DFT results

[DFT-r2SCAN] substitutional Li on the Ta site in amorphous Ta50Si20N30, mean of the per-site values (remark: not checked against measurements; a learned potential made the glass; some hops end in hardly any well; only 2 sites gave a value; sites were chosen for an easy hop of the host's atom): energy barrier for hopping into an adjacent Ta vacancy = 0.28 eV, Ea(vacancy hop) − Ea(Ta self-hop), from barrier difference minus vacancy binding = -1.53 eV
[DFT-r2SCAN] substitutional Al on the Ta site in amorphous TaC, mean of the per-site values (remark: not checked against measurements; a learned potential made the glass; some hops don't start from their lowest state; some hops end in hardly any well; sites were chosen for an easy hop of the host's atom): energy barrier for hopping into an adjacent Ta vacancy = 0.34 eV
[DFT-r2SCAN] B on Ta's site in amorphous Ta36Si14N50, mean over sites (remark: not checked against measurements; a learned potential made the glass; only 1 site gave a value; sites were chosen for an easy hop of the host's atom): energy barrier for hopping into an adjacent Ta vacancy = 0.71 eV
[DFT-r2SCAN] Mg on Ta's site in amorphous Ta4N5, mean over sites (remark: not checked against measurements; a learned potential made the glass; only 2 sites gave a value; sites were chosen for an easy hop of the host's atom): energy barrier for hopping into an adjacent Ta vacancy = 0.41 eV
[PBEsol on r2SCAN geometries] substitutional Ir on the Ta site in amorphous Ru37Ta37N26, mean of the per-site values (remark: not checked against measurements; a learned potential made the glass; only 2 sites gave a value; sites were chosen for an easy hop of the host's atom): energy barrier for hopping into an adjacent Ta vacancy = 0.65 eV
[DFT-r2SCAN] substitutional Rh on the Ta site in amorphous TaC, mean of the per-site values (remark: not checked against measurements; a learned potential made the glass; some hops don't start from their lowest state; sites were chosen for an easy hop of the host's atom): energy barrier for hopping into an adjacent Ta vacancy = 0.65 eV
[DFT-r2SCAN] substitutional Pt on the Ta site in amorphous TaN, mean of the per-site values (remark: not checked against measurements; a learned potential made the glass; some hops don't start from their lowest state; some hops end in hardly any well; sites were chosen for an easy hop of the host's atom): energy barrier for hopping into an adjacent Ta vacancy = 0.73 eV
[RPBE on r2SCAN geometries] substitutional Sn on the Ta site in amorphous Ta50N32O18, mean of the per-site values (remark: not checked against measurements; a learned potential made the glass; only 2 sites gave a value; sites were chosen for an easy hop of the host's atom): energy barrier for hopping into an adjacent Ta vacancy = 0.78 eV, Ea(vacancy hop) − Ea(Ta self-hop), from barrier difference minus vacancy binding = -0.81 eV
[RPBE on r2SCAN geometries] substitutional Ir on the Ta site in amorphous TaB2, mean of the per-site values (remark: not checked against measurements; a learned potential made the glass; sites were chosen for an easy hop of the host's atom): energy barrier for hopping into an adjacent Ta vacancy = 0.75 eV
[PBEsol on r2SCAN geometries] In on Ta's site in amorphous Ta36Si14N50, mean over sites (remark: not checked against measurements; a learned potential made the glass; other atoms move most in some hops; only 1 site gave a value; sites were chosen for an easy hop of the host's atom): energy barrier for hopping into an adjacent Ta vacancy = 0.64 eV
[DFT-r2SCAN] substitutional Y on the Ta site in amorphous Ta2N, mean of the per-site values (remark: not checked against measurements; a learned potential made the glass; some hops end in hardly any well; only 2 sites gave a value; sites were chosen for an easy hop of the host's atom): energy barrier for hopping into an adjacent Ta vacancy = 0.63 eV
[DFT-r2SCAN] substitutional Ti on the Ta site in amorphous Ta4N, mean of the per-site values (remark: not checked against measurements; a learned potential made the glass; some hops end in hardly any well; sites were chosen for an easy hop of the host's atom): energy barrier for hopping into an adjacent Ta vacancy = 0.64 eV, Ea(vacancy hop) − Ea(Ta self-hop), from barrier difference minus vacancy binding = -0.26 eV